First-principles data

## bare Ru(0001) versus methylated amorphous SiO2 (SiOCH model) with 2.8 Si-CH3 per nm² and 1.4 OH per nm², initial uptake of tricarbonyl(trimethylenemethane)ruthenium after the inhibitor butylamine (100 Pa; a layer with a one-molecule gap in each cell wherever it stays), precursor pressure of 10 Pa
transition-state theory on rev-vdW-DF2//r2SCAN+rVV10 (no better than guessing on published processes) results
remark: this method missed its lab check on sticking probabilities; first steps on ideal surfaces, not a film's selectivity; one patch of a glass that a learned potential made; the limits are for a further step that takes 1 s or no time; the slab may have a lower form; this approach missed its lab check on selectivity; uptake on Ru(0001) may be too high; uptake on SiOCH may be too low
lower limit of log_10[R_uptake(Ru(0001))/R_uptake(SiOCH)] at 250 °C: 9.9
lower limit of log_10[R_uptake(Ru(0001))/R_uptake(SiOCH)] at 350 °C: 9.0
log10(uptake rate on Ru(0001) / uptake rate on SiOCH) at 250 °C, upper limit: 12.3
log10(uptake rate on Ru(0001) / uptake rate on SiOCH) at 350 °C, upper limit: 13.1